Formula & Symmetry & System & Method & Remark & Result \\
\hline
ordered Hf$_{0.5}$Zr$_{0.5}$O$_{2}$ & Pc & oxygen vacancy neighboring tungsten on the hafnium site, polar orthorhombic phase, Hf and Zr in alternate (001) planes, charge 0, spin 1, on the O site with 2 Hf and 2 Zr at a mean 2.19 Å, about C1 symmetry, nucleus: Hf with 6 O at 2.01 to 2.22 Å, 3.52 Å from the atom with the most spin & DD-PBE0 on HSE06 geometries & - & integrated spin magnetization in the atom's Voronoi volume -0.018 electrons \\
B3-type Zn$_{0.67}$Mg$_{0.33}$O:In with cation-site occupancies of 8.33% In and 4.17% compensating vacancies & - & cell and ions relaxed to zero stress, single Zn$_{26}$Mg$_{16}$In$_{4}$O$_{48}$ SQS cell & r²SCAN & not checked against measurements & cell parameter a 4.596 angstrom \\
ionization equilibrium [Pt(C$_{5}$H$_{7}$O$_{2}$)(H$_{2}$O)$_{2}$]⁺ ⇌ H⁺ + [Pt(C$_{5}$H$_{7}$O$_{2}$)(OH)(H$_{2}$O)] in aqueous media & - & ligand, in any protonation state: acetylacetonate & PBE0-D3(BJ)/SMD//B3LYP-D4 with 12 explicit outer waters & the same calculation in ωB97M-V/SMD missed its lab check; the method's mean absolute error on like measurements is 2.2 log units & pKa value at 25 °C 3.1 \\
hydroxylated α-cristobalite SiO$_{2}$(101) (single silanols, 4.9 OH/nm²) & - & band of the bend of OH bonded to Si (mixed with the motion of the slab's own bonds; Si-O stretch of OH bonded to Si; the lower in wavenumber of 2 such; one mode per cell) at the reacting site after the step Mg-O-H* + HfCl4 → Mg-O-HfCl3* + HCl (earlier: MgCp2 binds at O-H and loses Cp as CpH, then H2O replaces the grafted group's Cp with OH, releasing CpH), in-plane cell area of 1.6 nm² & r2SCAN+rVV10 & such values missed their lab check in r2SCAN+rVV10; the product may have lower forms; less sure, as it couples to atoms that were held & harmonic normal-mode frequency 862 cm^-1 \\
amorphous In-Ga oxide (In:Ga = 2:1) & - & O atom (bonded to 3 In at 2.07 to 2.12 Å), defect-free, quenched sample 7 & r2SCAN with semicore states & such values missed their lab check; a learned potential made the glass; the sign means little, as η is near 1 & C_Q (e²qQ/h) of ¹⁷O 3.78 MHz \\
an SnS-type monolayer of SnGeSeTe (Ge and Te above, Sn and Se below) & - & uniform polarization reversal at fixed lattice, at the transition state & r2SCAN+rVV10 & not checked against measurements & Sn-Te distance for Sn with 5 neighbors 2.88 angstrom; shortest Sn-Se bond distance (Sn coordination number 5) 2.91 angstrom; maximum Sn–Se bond length for Sn with coordination number 5 3.23 angstrom; Ge-Se distance for Ge with 5 neighbors 2.49 angstrom; shortest Ge-Te bond distance (Ge coordination number 5) 2.92 angstrom; maximum Ge–Te bond length for Ge with coordination number 5 3.24 angstrom \\
bare, unpassivated (100) TiN & - & I atom (in I3Si; bonded to Si, and to Ti of the surface; one of 2 alike) of reacted SiI4 (split into I3Si (on Ti) and I (on Ti)), adsorbed at an areal density of 0.86/nm² & RPBE ΔSCF on r2SCAN+rVV10 geometries & its lab check passed, but had no case like this; other products may be lower & I 3d5/2 BE (vs. E$_{F}$, one-point calibration to experiment) 620.22 eV \\
an extra S atom in amorphous MoN & - & in one cell, at the most stable site, with nearby atoms Mo 2.39, Mo 2.44, Mo 2.52, Mo 2.54, Mo 2.60, N 2.73, Mo 2.77, Mo 2.90 Å away, without zero-point energy & PBEsol on rescaled r2SCAN geometries & not checked against measurements; a most stable site has a host atom moved to another place, and a lower one may have been missed; a learned potential made the glass & solution energy per atom at the most stable site relative to triplet S$_{2}$ gas -1.26 eV \\
gas-phase oxidative addition of CH$_{4}$ to Ir(CH$_{2}$CHCH$_{2}$)(CO)$_{2}$ to form IrH(CH$_{2}$CHCH$_{2}$)(CH$_{3}$)(CO)$_{2}$ & - & - & PW6B95-D3(BJ)//ωB97X-D3(BJ) & the same calculation in ωB97M-V missed its lab check on transition metals' reaction enthalpies & enthalpy of reaction at 298 K 60.0 kJ/mol \\
bare InAs(110) & - & band of the antisymmetric Hf-Cl stretch of Cl bonded to Hf (one mode per cell) at the reacting site after the step HfCl4 → HfCl3* + Cl*, 1.6 nm² cell & PBEsol & the product may have lower forms & ⟨d⟩ of the stretching bonds 2.324 angstrom \\
NbSi$_{2}$ (niobium silicide) & P6$_{2}$22 & vacancy-assisted rhodium migration, substitutional on the Si site, paired with a Si vacancy, chemical potentials limited by the elemental phases or spontaneous vacancy formation, competing compounds neglected & r²SCAN & this method missed its lab check; diffusion in real samples may be far faster & Nb-rich activation energy for diffusion via equilibrium vacancies 2.11 eV; Si-rich activation energy for diffusion via equilibrium vacancies 2.92 eV \\
the reaction Pt(CO)* → Pt* + CO* on Pt(111) & - & - & optB88-vdW//rev-vdW-DF2 & this method puts whole depositions too far uphill & energy of reaction with all species adsorbed separately 0.33 eV \\
clean β-Si$_{3}$N$_{4}$(0001) surface & - & C atom (bonded to H and C, and to Si of the surface) of intact adsorbed dicobalt hexacarbonyl tert-butylacetylene, adsorbed at an areal density of 0.67/nm² & PBEsol ΔSCF on r2SCAN+rVV10 geometries & not checked against measurements; the surface is metastable, as it has a lower form; partly dissociated, with a bond stretched by over 18%; at best metastable, as a reacted form is lower; a bond of the surface opens & core-level C 1s binding-energy shift (relative to C bonded to H, C and 2 Co in gaseous CCTBA) -2.35 eV \\
the aqueous cleavage of the Si-O bond of Si(CH3)(OH)2-OSiH3 (a cluster model of a low-k organosilicate) by acid hydrolysis with H3O⁺ & - & 6 further explicit waters, etchant at 1 mol/L, associative path & LC-ωPBE-D3(BJ)/SMD//B3LYP-D4 & this method missed its lab check; probably too high, as the hydronium must stay beside the bond & free energy of activation ΔG$_{act}$ (25 °C, max. rise from reactants or any prior minimum) 78.6 kJ/mol; log₁₀(k$_{TST}$/s⁻¹) per bond (25 °C, [etchant] = 1 M) -1.0 \\
a single Si adatom on monolayer 1T-SnS2 & - & - & r2SCAN+rVV10 & may depend on the cell and k-mesh & nearest S neighbor distance at the minimum-energy binding site 2.35 angstrom; z$_{ad}$ − z$_{top}$(clean) at the lowest-energy site 1.33 angstrom; net Bader charge at the lowest-energy adsorption site 1.20 e; abs(m$_{s}$) of the adatom from Hirshfeld partitioning, lowest-energy adsorption site 0.10 Bohr magnetons \\
clean Mo(110) & - & band of the skeletal bend at CH bonded to two C and three Mo (the highest in wavenumber of 5 such; one mode per cell) at the reacting site after the step Pt(MeCp)Me3 → Pt(MeCp)Me2* + Me*, in-plane cell area of 1.1 nm² & PBEsol & not checked against measurements; other bonds also changed, which the equation doesn't show; the product may have lower forms & per-cell infrared absorption intensity for light polarized normal to the surface 0.9 km/mol \\
sapphire (Al$_{2}$O$_{3}$) & - & magnesium on the aluminum site neighboring carbon on the aluminum site, charge +2, spin 1, about C1 symmetry, nucleus: Al with 6 O at 1.79 to 2.01 Å, 3.3 Å from the atom with the most spin & HSE06 & the isotropic part lacks core polarization & smallest-magnitude principal component of A(²⁷Al) -12.6 MHz; principal ²⁷Al hyperfine coupling of second-largest magnitude -14.2 MHz; largest-magnitude principal component of A(²⁷Al) -14.8 MHz \\
hydroxylated ($\bar{1}$11) surface of monoclinic HfO$_{2}$ with 2.3 terminal OH/nm² and 2.3 bridging OH/nm² & - & gain peak (mostly the C-H stretch of CH2 bonded to C and Ga) in the infrared difference spectrum (after less before, reacting groups only, field normal to the surface, 20 cm-1 line width) of the step O-H* + GaEt3 → O-GaEt2* + C2H6, in-plane cell area of 1.3 nm² & r2SCAN+rVV10 & such values missed their lab check in r2SCAN+rVV10; the product may have lower forms & harmonic normal-mode frequency 2940 cm^-1 \\
the reaction Al(N(CH3)2)2(Cp)* → Al(N(CH3)2)2* + (Cp)* on Al-terminated RuAl(100) & - & - & r2SCAN+rVV10//rev-vdW-DF2 & the same calculation in rev-vdW-DF2 missed its lab check; an adsorbate's ring lies on the surface, and has nearly left its metal & forward barrier E$_{a}$,fwd, referenced to the adsorbed reactant 0.46 eV \\
CF$_{2}$ adsorbed on H-terminated diamond(111) (one H per surface C) & - & adsorbed without dissociation, 1.14/nm² & HSE06-D3//r2SCAN+rVV10 & not checked against measurements & adsorbate binding energy E$_{b}$ (more negative = stronger binding) -0.12 eV \\
reaction Al(CH3)2(Cp)* → Al(CH$_{3}$)$_{2}$* + (Cp)* on Al/Ir-terminated IrAl(110) & - & - & harmonic transition-state theory on optB88-vdW//rev-vdW-DF2 & the same calculation in rev-vdW-DF2 missed its lab check on barriers; an adsorbate's ring lies on the surface, and has nearly left its metal & log10(k$_{f}$/s⁻¹) at 200 °C 8.3; log10(k$_{f}$/s⁻¹) at 300 °C 9.3; log10(k$_{f}$/s⁻¹) at 400 °C 9.9 \\
an extra Na atom in amorphous Pd80Si20 & - & relaxed from the largest voids, mean over sites & r²SCAN & a learned potential made the glass & Na Bader charge in the transition state for the lowest-barrier migration hop 0.78 e; Bader volume of Na at the transition state of the easiest hop 7.3 Å³; magnetic moment of Na at the saddle point of the lowest-barrier hop 0 Bohr magnetons; shortest interatomic distance to Na at the saddle point of the minimum-barrier jump 2.57 angstrom \\
zinc-blende InP & F-43m & N on P's site next to O on P's site, charge 0, spin 1/2, about Cs symmetry, nucleus: P with 4 In at 2.55 to 2.60 Å, 4.44 Å from the atom with the most spin, mean of 2 alike & DD-PBE0 on HSE06 geometries & the isotropic part lacks core polarization & isotropic ³¹P hyperfine coupling constant 51.2 MHz; ³¹P anisotropic hyperfine coupling constant b (A∥ = a + 2b) 4.32 MHz \\
amorphous Ga-Zn-O with Ga:Zn = 1:5 & - & O atom (bonded to 3 Zn; to 4 Zn without the defect; 2.97 Å from the defect) at an O vacancy holding one H (charge +1; as H on metal; the missing O was bonded to 5 Zn; nearest metals Zn at 1.9 Å, Zn at 2.3 Å, Zn at 2.3 Å, Zn at 2.4 Å and Zn at 2.7 Å) & LAK on r2SCAN geometries & such values missed their lab check; a learned potential made the glass; the sign means little, as η is near 1 & C_Q (e²qQ/h) of ¹⁷O -3.88 MHz \\
amorphous Hf2Si2O5N2 & - & reaction Si-O + NH3 → Si-NH2 + H-O of one molecule with one Si-O bond, at one 1.59 Å bond picked for a low transition state, with the attacked Si bonded to 3 O and 1 N, and the leaving O to 1 Si and 1 Hf at an angle of 132° to the bond & r2SCAN+rVV10 & this method missed its lab check on reaction energies; a learned potential made the glass; other bonds change too; the search is unsure in glasses with a metal & product-state energy with the free molecule plus empty glass as the zero of energy (negative = more stable) -0.04 eV \\
amorphous In-Ga-Zn oxide (In:Ga:Zn = 1:3:6) & - & Zn atom (bonded to 4 O at 1.92 to 2.05 Å) (the higher in coupling of 2 such), defect-free, quenched sample 7 & r2SCAN with semicore states & such values missed their lab check; a learned potential made the glass & C_Q(⁶⁷Zn) 29.2 MHz \\
BN & F-43m & interstitial Si, charge +2, no free-carrier scattering & PBEsol (partly with r2SCAN force constants) + T-matrix and Boltzmann transport & the same calculation in r2SCAN missed its lab check on dopants that give free carriers; the defect's scattering is probably a little low; from a small supercell, whose images affect the defect strongly & defect concentration for a 10% reduction in lattice thermal conductivity at 300 K 1.6e+18 cm⁻³; defect concentration for a 50% reduction in lattice thermal conductivity at 300 K 2.4e+19 cm⁻³ \\
InSb:Si (F-43m, N_Si = 4.5×10²⁰ cm⁻³, 3.12% of In sites) & - & periodically repeated neutral impurity, at the pure host's r2SCAN+rVV10 lattice constants, SOC not included & r²SCAN & the same calculation in HSE06 missed its lab check & calculated change in E$_{g}$ on adding as many electrons to the undoped host in jellium -0.002 eV \\
a 5-atom Co cluster on monolayer MoTe2 & - & lowest form found, unreacted with the surface & r2SCAN+rVV10 & this method missed its lab check; an atom lies within the surface; rests on an intact structure that is metastable against reacting with the surface; the reference is hcp Co, though this method puts fcc lower & energy per atom relative to the bulk metal 2.00 eV \\
amorphous Ga-Zn-O with Ga:Zn = 1:1 & - & H atom (neighbours Ga at 1.59 Å (which has 3 O), Zn at 2.17 Å (3 O); nearest O at 2.80 and 2.81 Å) at an O vacancy holding one H (charge +1; as H on metal; the missing O was bonded to 1 Ga and 3 Zn; nearest metals Ga at 1.9 Å, Zn at 2.1 Å, Zn at 2.7 Å, Ga at 2.8 Å and Zn at 3.1 Å) & LAK on r2SCAN geometries & such values missed their lab check, which had only other elements; a learned potential made the glass & ²H quadrupole coupling C_Q (eQV_zz/h) 0.070 MHz; electric-field-gradient (EFG) asymmetry η 0.12 \\
wurtzite AlN & P63mc & W on Al's site, net spin 2 μB at charge +1 and 3 μB at charge 0 & DD-r2SCAN & the spin is unsure; the carrier changes its orbital on the way; from an extrapolated curve; such barriers missed their lab check, and real ones can be far lower & classical activation energy for electron capture at charge +1, from the CC diagram 0.60 eV \\
aqueous conversion of [TiO(C3H4O3)(OH)2]²⁻ (trigonal bipyramidal, singlet, ligand bound by 1 alcohol O and 1 carboxyl O) to [Ti(C3H4O3)(OH)4]²⁻ (octahedral, singlet, ligand bound by 1 alcohol O and 1 carboxyl O) & - & balanced by liquid water; ligand, in any protonation state: L-lactate & ωB97M-V/SMD//B3LYP-D4 with 12 explicit outer waters and a learned potential's vibrations & not checked against measurements; unsure by about 10 kJ/mol & standard free energy change ΔG° at 25 °C 10.0 kJ/mol \\